## ZrO2 in P42/nmc, Zr vacancy, in the growth that favours it most
r2SCAN with HSE06 band edges results
formation energy E$_f$ of the defect with charge +1 for a Fermi level at the top of the valence band: 4.51 eV
formation energy E$_f$ of the defect with charge -1 for a Fermi level at the top of the valence band: 8.76 eV
formation energy E$_f$ of the defect with charge -4 for a Fermi level at the top of the valence band: 13.65 eV

## monoclinic hafnia, Si$_\text{Hf}$ center, in the growth limit that most favours this defect
r2SCAN with HSE06 band edges results
remark: further charges may be stable
formation energy E$_f$ of the defect with charge -2 for a Fermi level at the top of the valence band: 12.34 eV

## R-niobium(V) oxide, Pm$_\text{Nb}$ center, in the growth limit that most favours this defect
r2SCAN with HSE06 band edges results
remark: further charges may be stable
formation energy E$_f$ of the defect with charge 0 for a Fermi level at the top of the valence band: 4.46 eV
formation energy E$_f$ of the defect with charge -1 for a Fermi level at the top of the valence band: 6.25 eV
formation energy E$_f$ of the defect with charge -2 for a Fermi level at the top of the valence band: 7.69 eV

## Ba$_2$GaNbO$_6$ in No. 225, Ti$_\text{Nb}$ center, in the growth limit that most favours this defect
r2SCAN with HSE06 band edges results
formation energy E$_f$ of the defect with charge 0 for a Fermi level at the top of the valence band: 1.51 eV
formation energy E$_f$ of the defect with charge -1 for a Fermi level at the top of the valence band: 2.38 eV

## double perovskite Ba$_2$O$_6$SbSc, La$_\text{Ba}$ center, in the growth limit that most favours this defect
r2SCAN with HSE06 band edges results
remark: further charges may be stable
formation energy E$_f$ of the defect with charge +1 for a Fermi level at the top of the valence band: -2.67 eV

## N$_3$YZn$_3$ in No. 194, O$_\text{N}$ center, Wyckoff position 4f (1/3, 2/3, 0.08), in equilibrium with the host's decomposition products
r2SCAN with HSE06 band edges results
formation energy E$_f$ of the defect with charge +1 for a Fermi level at the top of the valence band: -0.22 eV

## Li2CaGeO4 in I-42m, Sb on Ge's site, in the growth that favours it most
r2SCAN with HSE06 band edges results
formation energy E$_f$ of the defect with charge +1 for a Fermi level at the top of the valence band: -2.26 eV
formation energy E$_f$ of the defect with charge 0 for a Fermi level at the top of the valence band: 2.16 eV
formation energy E$_f$ of the defect with charge -1 for a Fermi level at the top of the valence band: 6.16 eV

## BaHf$_2$O$_5$ in No. 12, Mn$_\text{Hf}$ center, 4i site at (0.46, 0, 0.29), under the growth conditions most favorable for the defect
r2SCAN with HSE06 band edges results
remark: further charges may be stable
formation energy E$_f$ of the defect with charge +3 for a Fermi level at the top of the valence band: -0.36 eV
formation energy E$_f$ of the defect with charge +2 for a Fermi level at the top of the valence band: -0.40 eV
formation energy E$_f$ of the defect with charge +1 for a Fermi level at the top of the valence band: 0.17 eV
formation energy E$_f$ of the defect with charge 0 for a Fermi level at the top of the valence band: 1.19 eV
formation energy E$_f$ of the defect with charge -1 for a Fermi level at the top of the valence band: 3.31 eV
formation energy E$_f$ of the defect with charge -2 for a Fermi level at the top of the valence band: 6.68 eV

## scheelite-type strontium tungstate, V$_\text{W}$ center, in the growth limit that most favours this defect
r2SCAN with HSE06 band edges results
formation energy E$_f$ of the defect with charge +2 for a Fermi level at the top of the valence band: 1.00 eV
formation energy E$_f$ of the defect with charge +1 for a Fermi level at the top of the valence band: 2.51 eV
formation energy E$_f$ of the defect with charge -1 for a Fermi level at the top of the valence band: 8.56 eV
formation energy E$_f$ of the defect with charge -2 for a Fermi level at the top of the valence band: 12.34 eV

## GeO$_5$Pb$_3$ in No. 4, C$_\text{O}$ center, 2a site (0.2, 0.54, 0.4), most favorable growth conditions for the defect
r2SCAN with HSE06 band edges results
formation energy E$_f$ of the defect with charge +3 for a Fermi level at the top of the valence band: 0.50 eV

## Ge$_3$N$_4$ (germanium(IV) nitride) in No. 159, N$_\text{i}$ center, Δμ from equilibrium with the host's decomposition products
r2SCAN with HSE06 band edges results
remark: further charges may be stable
formation energy E$_f$ of the defect with charge +3 for a Fermi level at the top of the valence band: 0.15 eV
formation energy E$_f$ of the defect with charge +2 for a Fermi level at the top of the valence band: 1.29 eV

## CuNb$_3$O$_8$ in No. 14, W$_\text{Nb}$ center, at (0.25, 0.75, 0.42), Wyckoff 4e, for the growth condition that minimizes the defect's E$_f$
r2SCAN with HSE06 band edges results
remark: further charges may be stable
formation energy E$_f$ of the defect with charge +1 for a Fermi level at the top of the valence band: -0.03 eV
formation energy E$_f$ of the defect with charge 0 for a Fermi level at the top of the valence band: 1.40 eV

## Br$_4$Li$_2$Mg in No. 65, Mn$_\text{Mg}$ center, in the growth limit that most favours this defect
r2SCAN with HSE06 band edges results
formation energy E$_f$ of the defect with charge +1 for a Fermi level at the top of the valence band: -1.11 eV
formation energy E$_f$ of the defect with charge 0 for a Fermi level at the top of the valence band: 0.01 eV

## cubic Hf3N4 in I-43d, V on Hf's site, in equilibrium with the phases into which the crystal would decompose
r2SCAN with HSE06 band edges results
formation energy E$_f$ of the defect with charge +1 for a Fermi level at the top of the valence band: 0.79 eV
formation energy E$_f$ of the defect with charge 0 for a Fermi level at the top of the valence band: 1.39 eV
formation energy E$_f$ of the defect with charge -1 for a Fermi level at the top of the valence band: 2.61 eV
formation energy E$_f$ of the defect with charge -2 for a Fermi level at the top of the valence band: 4.44 eV
formation energy E$_f$ of the defect with charge -3 for a Fermi level at the top of the valence band: 7.38 eV

## alphaII-vanadium oxyphosphate, Cl$_\text{O}$ center, Wyckoff 2c, x = 0.25, y = 0.25, z = 0.75, in the chemical potential limit that most favors the defect
r2SCAN+rVV10 with HSE06 band edges results
remark: further charges may be stable
formation energy E$_f$ of the defect with charge +1 for a Fermi level at the top of the valence band: -0.43 eV
formation energy E$_f$ of the defect with charge 0 for a Fermi level at the top of the valence band: 1.17 eV

## Ge$_2$K$_2$O$_7$Zr in No. 15, N$_\text{O}$ center, at (0, 0.14, 0.25), Wyckoff 4e, for the growth condition that minimizes the defect's E$_f$
r2SCAN with HSE06 band edges results
formation energy E$_f$ of the defect with charge +2 for a Fermi level at the top of the valence band: -0.16 eV